BaNiRuO$_6$ [No. 5] by r²SCAN+U (remark: has imaginary modes) → most imaginary phonon frequency -81 cm-1, highest phonon frequency 732 cm-1, highest longitudinal phonon frequency at gamma 732 cm-1
Ag2CuF4 [Cmmm] by r2SCAN (remark: has imaginary modes) → most imaginary phonon frequency -202 cm-1, highest phonon frequency 510 cm-1, highest longitudinal phonon frequency at gamma 510 cm-1
WO$_3$ [No. 63] by r2SCAN (remark: has imaginary modes) → most imaginary phonon frequency -56 cm-1, highest phonon frequency 1088 cm-1, highest longitudinal phonon frequency at gamma 1013 cm-1
YAg$_2$ScS$_4$ [No. 10] by r2SCAN (remark: has imaginary modes) → most imaginary phonon frequency -22 cm-1, highest phonon frequency 333 cm-1, highest longitudinal phonon frequency at gamma 331 cm-1
Cs$_2$LiCo(CN)$_6$ [No. 225] by r2SCAN (remark: has imaginary modes) → most imaginary phonon frequency -28 cm-1, highest phonon frequency 2224 cm-1
RbSr$_2$Nb$_3$O$_{10}$ [No. 123] by r2SCAN (remark: has imaginary modes) → most imaginary phonon frequency -178 cm-1, highest phonon frequency 947 cm-1
InVO$_4$ [No. 141] by r2SCAN (remark: has imaginary modes) → most imaginary phonon frequency -22 cm-1, highest phonon frequency 969 cm-1, highest longitudinal phonon frequency at gamma 953 cm-1
Ti$_6$Ir$_7$Al$_{16}$ [No. 225] by r2SCAN (remark: has imaginary modes) → most imaginary phonon frequency -90 cm-1, highest phonon frequency 428 cm-1
CaMoO$_4$ [No. 12] by r2SCAN (remark: has imaginary modes) → most imaginary phonon frequency -38 cm-1, highest phonon frequency 997 cm-1, highest longitudinal phonon frequency at gamma 997 cm-1
CrTaF$_6$ [No. 225] by r²SCAN+U (remark: has imaginary modes) → most imaginary phonon frequency -98 cm-1
Ca(PF$_6$)$_2$ [No. 115] by r²SCAN+rVV10 (remark: has imaginary modes) → most imaginary phonon frequency -56 cm-1, highest phonon frequency 978 cm-1, highest longitudinal phonon frequency at gamma 978 cm-1
Ga$_2$GeSe$_4$ [No. 66] by r2SCAN (remark: has imaginary modes) → most imaginary phonon frequency -120 cm-1, highest phonon frequency 290 cm-1
YVF$_6$ [No. 225] by r²SCAN+U (remark: has imaginary modes) → most imaginary phonon frequency -23 cm-1, highest phonon frequency 655 cm-1, highest longitudinal phonon frequency at gamma 649 cm-1
CaTiGeO$_5$ [No. 15] by r2SCAN (remark: has imaginary modes) → most imaginary phonon frequency -89 cm-1, highest phonon frequency 889 cm-1
M-type hexaferrite LaFe$_{12}$O$_{19}$ by r²SCAN+U (remark: has imaginary modes) → most imaginary phonon frequency -62 cm-1, highest phonon frequency 729 cm-1
cubic TiP$_2$O$_7$ [No. 205] by r2SCAN (remark: has imaginary modes) → most imaginary phonon frequency -94 cm-1, highest phonon frequency 1297 cm-1